We ran PET-MAD-S 1.6 (machine-learned potential) on GaAl5P6 in Cm (+1% biaxial strain in the (100) plane) and found that its energy relative to the unstrained cell is 1.617 meV/atom and its mean in-plane stress, positive in tension is 1.228 GPa.
We ran Tersoff (force field) on quartz (SiO2) in P3121 (-2% biaxial strain in the (0001) plane) and found that its energy relative to the unstrained cell is 3.672 meV/atom and its mean in-plane stress, positive in tension is -2.164 GPa.
We ran MACE-MPA-0+D3(BJ) (machine-learned potential) on LaYO3 in P3m1 (+1.5% biaxial strain in the (10-10) plane) and found that its energy relative to the unstrained cell is 1.236 meV/atom and its mean in-plane stress, positive in tension is 0.999 GPa.
When CdZn2S3 in R3 (+1% biaxial strain in the (0001) plane) is calculated with PET-MAD-S 1.6 (machine-learned potential), the energy relative to the unstrained cell is 1.447 meV/atom and the mean in-plane stress, positive in tension is 1.123 GPa.
When RhAuPb4 in I422 (-1.6% uniaxial strain along [110]) is calculated with PET-OMAD-S (machine-learned potential), the energy relative to the unstrained cell is 1.266 meV/atom and the uniaxial stress, positive in tension is -1.085 GPa.
We ran PET-MAD-S 1.6 (machine-learned potential) on SrCu2O3 in Cmmm (-3.6% biaxial strain in the (010) plane) and found that its energy relative to the unstrained cell is 21.26 meV/atom and its mean in-plane stress, positive in tension is -7.737 GPa.
When ordered Mg0.5Zn0.5TiO3 in R3 (-0.5% biaxial strain in the (0001) plane) is calculated with PBE, the energy relative to the unstrained cell is 0.769 meV/atom and the mean in-plane stress, positive in tension is -1.964 GPa.
When L12 LaPb3 in Pm-3m (+2% biaxial strain in the (001) plane) is calculated with PET-OMAD-S (machine-learned potential), the energy relative to the unstrained cell is 0.704 meV/atom and the mean in-plane stress, positive in tension is 0.170 GPa.